Relaxed structures from a DFT study of Ir on Ta's site in Ta2O5 (C2/c)

They can include metastable forms and reference structures, such as a clean host or a free molecule. Learned potentials proposed many of the starting structures, and made any amorphous part.

A periodic cell (IrO50Ta19, charge +4, net moment 2 μB), relaxed in DD-RSH-CAM with forces of up to 0.18 eV/Å left:
70
Lattice="6.4114 -7.3006 0.0282 -7.7548 -2.4335 5.341 -5.068 -7.3006 -5.3974" pbc="T T T"
Ta -0.917 -13.301 -4.143
O -5.253 -6.729 -4.125
Ta -3.601 -10.837 -3.941
Ir -3.583 -5.991 -3.782
O -1.774 -14.913 -3.334
O -1.749 -10.059 -3.35
O 2.064 -11.943 -2.88
O -4.227 -9.39 -2.829
O -0.757 -12.412 -2.573
O -7.203 -9.997 -2.587
O -0.886 -7.541 -2.583
O -3.333 -6.919 -2.052
O -3.261 -11.784 -2.043
O 3.127 -9.467 -2.012
Ta -7.889 -8.527 -1.492
Ta -1.389 -10.911 -1.432
Ta -1.302 -6.035 -1.412
Ta -4.232 -13.235 -1.287
O -6.056 -12.757 -1.332
O 0.391 -10.289 -1.312
O -6.107 -7.885 -1.334
Ta 2.192 -6.111 -1.292
O 0.417 -5.375 -1.311
Ta -4.421 -8.721 -1.111
Ta 2.164 -10.853 -0.993
O -2.561 -14.299 -0.661
O -8.873 -11.843 -0.688
O -2.471 -9.427 -0.675
O 3.971 -6.986 -0.664
O -2.442 -4.546 -0.683
O -5.033 -10.173 -0.17
O -4.895 -5.209 -0.224
O -4.903 -14.958 -0.145
O 1.494 -7.529 -0.097
O 1.502 -2.586 -0.086
O -7.785 -14.413 0.063
O -1.478 -11.935 0.088
O -8.034 -9.489 0.094
O -1.47 -7.054 0.091
O -1.472 -2.204 0.108
O -3.974 -7.695 0.602
O -3.974 -12.555 0.659
O -10.425 -9.946 0.675
O 2.507 -5.159 0.71
O -3.975 -2.767 0.665
Ta -8.424 -11.01 1.229
Ta -2.087 -8.538 1.227
Ta -8.488 -6.085 1.192
O -0.325 -9.194 1.332
O -6.726 -6.774 1.291
Ta -2.036 -3.687 1.277
O -6.714 -11.674 1.395
Ta -4.938 -6.134 1.38
O -0.278 -4.313 1.388
Ta -4.902 -11.035 1.516
Ta 1.398 -8.415 1.489
O -3.147 -10.091 1.997
O -9.59 -7.644 2.008
O -3.119 -5.203 1.992
O -5.639 -9.501 2.515
O -5.629 -4.626 2.454
O 0.779 -6.997 2.594
O -8.551 -5.137 2.747
O -2.141 -7.554 2.762
O -4.605 -6.978 3.312
O -4.634 -2.105 3.313
Ta -2.72 -10.954 3.939
Ta -2.766 -6.102 3.911
O -0.97 -10.296 4.015
Ta -5.597 -3.68 3.974

A periodic cell (IrO50Ta19, charge +3, net moment 1 μB), relaxed in DD-RSH-CAM with forces of up to 0.19 eV/Å left:
70
Lattice="6.4114 -7.3006 0.0282 -7.7548 -2.4335 5.341 -5.068 -7.3006 -5.3974" pbc="T T T"
Ta -0.875 -13.337 -4.163
Ta -3.594 -10.884 -3.97
O -5.308 -6.724 -3.96
Ir -3.6 -6.057 -3.821
O -1.763 -10.065 -3.368
O -1.789 -14.914 -3.339
O 2.037 -11.95 -2.774
O -4.265 -9.446 -2.849
O -0.785 -12.403 -2.61
O -7.215 -9.992 -2.599
O -0.812 -7.555 -2.609
O -3.271 -11.8 -2.054
O 3.129 -9.446 -2.016
O -3.32 -6.938 -2.046
Ta -7.878 -8.523 -1.491
Ta -1.426 -6.09 -1.454
Ta -1.391 -10.905 -1.437
O 0.34 -5.418 -1.363
Ta -4.222 -13.229 -1.282
O -6.057 -12.756 -1.339
O 0.383 -10.272 -1.32
Ta -4.313 -8.529 -1.263
O -6.099 -7.894 -1.336
Ta 2.123 -6.079 -1.283
Ta 2.176 -10.811 -1.006
O -2.547 -14.292 -0.683
O -8.883 -11.835 -0.708
O -2.445 -9.409 -0.705
O 3.969 -6.989 -0.664
O -2.452 -4.522 -0.662
O -4.926 -10.04 -0.166
O -4.922 -5.156 -0.198
O 1.48 -7.524 -0.091
O 1.492 -2.612 -0.103
O -5.051 -14.923 -0.009
O -7.842 -14.374 0.058
O -1.501 -11.939 0.069
O -8.048 -9.49 0.085
O -1.48 -7.053 0.087
O -1.469 -2.197 0.11
O -3.995 -12.565 0.646
O -10.442 -9.993 0.646
O -3.957 -7.662 0.621
O 2.487 -5.183 0.686
O -3.974 -2.742 0.683
Ta -8.412 -11.025 1.226
Ta -2.105 -8.535 1.221
Ta -8.505 -6.103 1.189
O -6.693 -11.666 1.338
O -0.336 -9.189 1.332
O -6.741 -6.776 1.272
Ta -2.038 -3.694 1.267
Ta -4.903 -10.938 1.425
Ta -4.947 -6.135 1.359
O -0.283 -4.334 1.372
Ta 1.394 -8.424 1.489
O -3.129 -10.089 1.989
O -9.617 -7.643 1.965
O -3.126 -5.196 1.99
O -5.648 -4.63 2.448
O -5.632 -9.495 2.527
O 0.755 -7.037 2.636
O -8.56 -5.138 2.733
O -2.148 -7.556 2.762
O -4.632 -6.971 3.315
O -4.65 -2.105 3.323
Ta -2.751 -10.959 3.931
Ta -2.777 -6.095 3.898
O -0.985 -10.306 4.027
Ta -5.607 -3.688 3.961

A periodic cell (IrO50Ta19, charge +3, net moment 3 μB), relaxed in DD-RSH-CAM with forces of up to 0.29 eV/Å left:
70
Lattice="6.4114 -7.3006 0.0282 -7.7548 -2.4335 5.341 -5.068 -7.3006 -5.3974" pbc="T T T"
Ta -0.895 -13.328 -4.166
Ta -3.6 -10.875 -3.964
O -5.313 -6.717 -3.927
Ir -3.577 -6.06 -3.824
O -1.763 -10.065 -3.369
O -1.792 -14.913 -3.338
O 2.048 -11.87 -2.871
O -4.262 -9.438 -2.847
O -0.774 -12.403 -2.609
O -7.218 -9.992 -2.602
O -0.811 -7.557 -2.606
O -3.272 -11.804 -2.058
O 3.128 -9.472 -2.024
O -3.319 -6.929 -2.044
Ta -7.874 -8.524 -1.495
Ta -1.395 -10.905 -1.439
Ta -1.42 -6.093 -1.445
O 0.344 -5.422 -1.359
Ta -4.226 -13.233 -1.283
O -6.06 -12.754 -1.345
O 0.38 -10.285 -1.32
Ta -4.314 -8.526 -1.255
O -6.098 -7.891 -1.331
Ta 2.123 -6.086 -1.286
Ta 2.169 -10.834 -1.011
O -2.545 -14.292 -0.683
O -8.886 -11.835 -0.711
O -2.445 -9.409 -0.703
O 3.969 -6.993 -0.659
O -2.454 -4.53 -0.663
O -4.923 -10.04 -0.165
O -4.931 -5.17 -0.197
O 1.48 -7.527 -0.086
O 1.491 -2.614 -0.102
O -5.059 -14.898 0.007
O -7.85 -14.377 0.056
O -1.495 -11.937 0.07
O -8.037 -9.488 0.081
O -1.477 -7.057 0.094
O -1.474 -2.197 0.113
O -3.981 -12.556 0.635
O -10.425 -9.986 0.65
O -3.955 -7.664 0.626
O 2.478 -5.183 0.687
O -3.98 -2.753 0.676
Ta -8.415 -11.017 1.221
Ta -2.106 -8.539 1.228
Ta -8.503 -6.1 1.188
O -6.695 -11.654 1.328
O -0.336 -9.194 1.333
O -6.741 -6.779 1.278
Ta -2.042 -3.697 1.264
Ta -4.902 -10.949 1.422
Ta -4.95 -6.136 1.365
O -0.285 -4.33 1.371
Ta 1.394 -8.432 1.49
O -3.13 -10.091 1.994
O -9.605 -7.638 1.979
O -3.129 -5.199 1.99
O -5.651 -4.625 2.448
O -5.626 -9.505 2.531
O 0.756 -7.043 2.637
O -8.553 -5.137 2.733
O -2.148 -7.558 2.766
O -4.634 -6.974 3.32
O -4.651 -2.11 3.325
Ta -2.754 -10.963 3.931
Ta -2.778 -6.094 3.899
O -0.99 -10.308 4.035
Ta -5.61 -3.688 3.967

A periodic cell (IrO50Ta19, charge +1, net moment 3 μB), relaxed in DD-RSH-CAM:
70
Lattice="6.4114 -7.3006 0.0282 -7.7548 -2.4335 5.341 -5.068 -7.3006 -5.3974" pbc="T T T"
Ta -0.694 -13.531 -4.298
Ta -3.595 -10.958 -3.993
O -5.384 -6.735 -4.034
Ir -3.542 -6.053 -3.852
O -1.779 -14.913 -3.375
O -1.781 -10.079 -3.354
O 2.103 -11.93 -2.783
O -4.249 -9.514 -2.778
O -0.818 -12.488 -2.551
O -7.208 -9.985 -2.624
O -0.818 -7.558 -2.571
O -3.209 -11.878 -2.055
O -3.308 -6.94 -2.055
O 3.127 -9.417 -2.026
Ta -7.868 -8.533 -1.496
Ta -1.479 -10.83 -1.406
O 0.32 -10.318 -1.366
O -6.096 -7.842 -1.388
Ta -1.449 -6.083 -1.437
O 0.323 -5.399 -1.359
Ta -4.239 -13.32 -1.283
O -6.049 -12.758 -1.329
Ta -4.337 -8.497 -1.271
Ta 2.128 -10.961 -1.245
Ta 2.089 -6.047 -1.244
O -2.51 -14.291 -0.671
O -8.868 -11.836 -0.701
O -2.451 -9.362 -0.676
O 3.977 -6.985 -0.672
O -2.464 -4.532 -0.691
O -4.931 -9.982 -0.131
O 1.477 -7.53 -0.095
O -4.942 -5.114 -0.118
O 1.456 -2.69 -0.122
O -4.961 -14.929 -0.021
O -7.867 -14.352 0.091
O -1.507 -11.904 0.08
O -7.874 -9.463 0.066
O -1.484 -7.027 0.108
O -1.476 -2.18 0.083
O -3.98 -12.523 0.644
O -10.361 -10.085 0.607
O -3.964 -2.757 0.638
O -3.957 -7.621 0.653
O 2.469 -5.194 0.666
Ta -8.572 -10.927 1.202
Ta -8.52 -6.106 1.169
Ta -2.109 -3.667 1.23
O -6.769 -11.587 1.299
O -0.35 -9.155 1.317
Ta -2.148 -8.5 1.276
O -6.745 -6.742 1.295
Ta -5 -10.957 1.418
Ta 1.433 -8.528 1.434
Ta -4.965 -6.066 1.436
O -0.325 -4.303 1.351
O -3.129 -10.063 1.995
O -9.533 -7.643 1.957
O -3.109 -5.193 2.013
O -5.613 -9.486 2.57
O 0.79 -7.075 2.632
O -5.602 -4.613 2.58
O -8.536 -5.152 2.741
O -2.137 -7.542 2.812
O -4.615 -6.972 3.349
O -4.627 -2.097 3.326
Ta -2.775 -11.011 3.866
Ta -2.791 -6.056 3.948
O -1.021 -10.28 3.998
Ta -5.657 -3.603 4.119
